First-principles data

Within r2SCAN+rVV10, a free-standing (001) film of 6 cation layers cut from polar orthorhombic (Pca21) ZrO2 (polar axis c, with 2 NH3 taken up on each face per 27 Å² cell, faces named by its polarization as cut) (remark: not checked against measurements; the film left that phase as it relaxed, and what it became depends on the search) is found to have a cation interlayer relaxation Δd_5,6 vs. bulk (counted from the P+ surface) of -10.0 %.